DFT results

Compound & Space group & Method & n(E ⊥ c) at 589 nm & Refractive index along the c axis at 589 nm \\
\hline
Cl$_{4}$Pa & I4$_{1}$/amd, #141 & r2SCAN+rVV10 shifted to the HSE06 gap & 1.95 & 1.89 \\